{"compound": "TiNb2B6", "space_group": "R-3m", "method": "LDA", "DOS within ~0.2 eV of EF [states/eV per atom]": 0.248}